Computed values

DFT (r2SCAN) run on Cr2C (Pbcn) finished: mass per unit volume = 6.08 g/cm3, energy relative to the most stable decomposition products = 5 meV per atom, cohesive energy (E_coh) = 4.86 eV per atom, DOS at E_F = 0.49 per eV per atom
AMSET without the carriers' screening of phonons (r2SCAN's bands fitted to HSE06's, with spin-orbit coupling) run on Ag2Te17 (C2), temperature: 600, bands: hse06, carriers: electrons, doping: 19 finished: relative contribution of polar optical phonons to electron scattering in the pure crystal at 600 K = 57 %, 1/τ_POP (electrons, pure crystal, 600 K) = 56.1 per ps, electron conductivity σ_n at 600 K (10¹⁹ electrons/cm³, AMSET) = 73 S/cm, n-type Seebeck coefficient S (10¹⁹ cm⁻³, 600 K, AMSET) = -412 uV/K
DFT (r2SCAN) run on Nb₃Zr₃O (No. 227) finished: average volume per atom = 17.8 A^3/atom
hybrid DFT (HSE06) run on V₂ZnK₂O₇ (No. 113), temperature: 300 finished: κ_L along the highest-κ_L direction (BTE, HSE06, 300 K) = 1.11 W/(m K), isotropic average of κ_l at 300 K in the absence of isotopic disorder (HSE06 Boltzmann transport calculation) = 0.94 W/(m K), fractional four-phonon scattering rate Γ_4/Γ_tot of heat-carrying phonons at 300 K from the HSE06 Boltzmann transport equation (BTE) = 27.4 %, mean free path above which phonons carry half of the heat at 300 K (Boltzmann transport, HSE06) = 7.7 nm, 300 K lattice thermal conductivity (LTC) along a from the Peierls–Boltzmann equation using HSE06 = 1.11 W/(m K), lattice thermal conductivity along the b axis at 300 K from the Boltzmann transport equation with HSE06 = 1.11 W/(m K)
DFT (r2SCAN) run on Bi₂GaRh₃ (No. 189) finished: average volume per atom = 20.2 A^3/atom
DFT (r2SCAN) run on TcMoSi (No. 62) finished: magnetization M = 0.00 μ_B/atom
DFT (r2SCAN) run on FePa₂B₁₀ (No. 55) finished: mass per unit volume = 8.32 g/cm3, energy relative to the most stable decomposition products = -5 meV per atom, cohesive energy (E_coh) = 6.62 eV per atom, DOS at E_F = 0.40 per eV per atom
DFT (r2SCAN) run on Ta₂Si₄O₁₃ (No. 150) finished: bulk elastic modulus = 73 GPa
DFT (r2SCAN) run on HgAg₂SiTe₄ (No. 82), temperature: 600, carriers: holes, doping: 19 finished: best-to-worst-axis S²σ ratio at 600 K from AMSET, at the hole concentration that maximises the best-axis S²σ = 1.1, p-type zT_max at 600 K for an assumed κ_lat = 0.54, hole deformation potential = 2.7 eV, ε_∞ (AMSET input) = 10.8, low-frequency dielectric constant used as input to AMSET = 15.5, effective phonon energy for polar optical scattering = 10 meV
r2SCAN+rVV10 run on HfMg₂N₂ (No. 186) finished: mass per unit volume = 6.34 g/cm3, energy relative to the most stable decomposition products = 114 meV per atom, cohesive energy (E_coh) = 5.26 eV per atom, DOS at E_F = 0.18 per eV per atom
r2SCAN+U run on Tl2AgVO4 (C2/c) finished: average volume per atom = 20.5 A^3/atom
r2SCAN+rVV10 run on Ga₂CdGeAs₄ (No. 31) finished: magnetization M = 0.00 μ_B/atom